Li4CaSe2I2 (space group P4/mmm)
functional: HSE06@PBE
computed E_g: 3.60 eV